formula; case; theory; remark; result
Al(CH3CH(CH2)CH3)Cl(ad) dissociation to Al(CH3CH(CH2)CH3)(ad) + Cl(ad) over IrAl(110) (Al/Ir termination); -; rev-vdW-DF2; -; "Al-Cl bond length in the transition state (breaking bond) 2.68 Å; abs(ν_imag) at the TS, rigid slab 78 cm^-1; Bader charge on the adsorbate in the transition state (net) 0.54 e; zero-point energy correction to the forward activation energy 0.00 eV"
Cl atom transfer from adsorbed AlClI2 to the Al-terminated θ-CuAl2(001) surface, leaving AlI2*; -; rev-vdW-DF2; -; "Al-Cl bond length in the transition state (breaking bond) 3.10 Å; abs(ν_imag) at the TS, rigid slab 69 cm^-1; Bader charge on the adsorbate in the transition state (net) -1.39 e; zero-point energy correction to the forward activation energy -0.01 eV"
AlBrCl_ad → AlBr_ad + Cl_ad on Al-terminated γ-TiAl (110); -; rev-vdW-DF2; -; "Al-Cl bond length in the transition state (breaking bond) 3.39 Å; abs(ν_imag) at the TS, rigid slab 49 cm^-1; Bader charge on the adsorbate in the transition state (net) -1.11 e; zero-point energy correction to the forward activation energy -0.01 eV"
dissociation of adsorbed AlH2Cl into adsorbed AlH2 and Cl on the Al/Sc-terminated Al3Sc(111) surface; -; rev-vdW-DF2; the saddle has no imaginary mode on a rigid slab; "Al-Cl bond length in the transition state (breaking bond) 2.39 Å; Bader charge on the adsorbate in the transition state (net) -0.73 e; zero-point energy correction to the forward activation energy -0.02 eV"
dissociation of adsorbed AlClF into adsorbed AlF and Cl on the Al/Co-terminated CoAl(110) surface; -; rev-vdW-DF2; -; "Al-Cl bond length in the transition state (breaking bond) 2.59 Å; abs(ν_imag) at the TS, rigid slab 81 cm^-1; Bader charge on the adsorbate in the transition state (net) 0.18 e; zero-point energy correction to the forward activation energy -0.01 eV"
reaction Al(iPr-amd)Cl* → Al(iPr-amd)* + Cl* on Al/Ni-terminated NiAl(110); iPr-amd: N,N'-diisopropylacetamidinate; rev-vdW-DF2; -; "Al-Cl bond length in the transition state (breaking bond) 4.23 Å; abs(ν_imag) at the TS, rigid slab 10 cm^-1; Bader charge on the adsorbate in the transition state (net) 0.19 e; zero-point energy correction to the forward activation energy -0.01 eV"
dissociation of adsorbed Al(CH3)2Cl into adsorbed Al(CH3)2 and Cl on Cu(111); -; rev-vdW-DF2; -; "Al-Cl bond length in the transition state (breaking bond) 3.91 Å; abs(ν_imag) at the TS, rigid slab 54 cm^-1; Bader charge on the adsorbate in the transition state (net) -0.02 e; zero-point energy correction to the forward activation energy -0.03 eV"
the reaction AlCl* + H* → Al* + HCl* on Al-terminated Al3Ti(110); -; rev-vdW-DF2; -; "Al-Cl bond length in the transition state (breaking bond) 2.73 Å; Cl–H distance in the transition state, forming bond 1.57 Å; abs(ν_imag) at the TS, rigid slab 781 cm^-1; Bader charge on the adsorbate in the transition state (net) -0.38 e; zero-point energy correction to the forward activation energy -0.12 eV"
reaction Al(EtCp)Cl* → Al(EtCp)* + Cl* on Al-terminated RuAl(100); -; rev-vdW-DF2; -; "Al-Cl bond length in the transition state (breaking bond) 3.51 Å; abs(ν_imag) at the TS, rigid slab 30 cm^-1; Bader charge on the adsorbate in the transition state (net) 0.03 e; zero-point energy correction to the forward activation energy 0.02 eV"
the reaction AlCl* → Al* + Cl* on W(110); -; rev-vdW-DF2; DFT didn't follow the whole path; "Al-Cl bond length in the transition state (breaking bond) 2.56 Å; abs(ν_imag) at the TS, rigid slab 39 cm^-1; Bader charge on the adsorbate in the transition state (net) 0.01 e; zero-point energy correction to the forward activation energy -0.02 eV"
dissociation of adsorbed AlClI2 into adsorbed AlI2 and Cl on the Al/Rh-terminated RhAl(110) surface; -; rev-vdW-DF2; the saddle has no imaginary mode on a rigid slab; "Al-Cl bond length in the transition state (breaking bond) 3.14 Å; Bader charge on the adsorbate in the transition state (net) -0.05 e; zero-point energy correction to the forward activation energy -0.01 eV"
the reaction AlClI* → AlI* + Cl* on Al-terminated Al3Ta(110); -; rev-vdW-DF2; -; "Al-Cl bond length in the transition state (breaking bond) 3.32 Å; abs(ν_imag) at the TS, rigid slab 71 cm^-1; zero-point energy correction to the forward activation energy -0.01 eV"
the reaction AlCl2* → AlCl* + Cl* on Co(0001); -; rev-vdW-DF2; -; "Al-Cl bond length in the transition state (breaking bond) 2.35 Å; abs(ν_imag) at the TS, rigid slab 23 cm^-1; Bader charge on the adsorbate in the transition state (net) 0.36 e; zero-point energy correction to the forward activation energy -0.01 eV"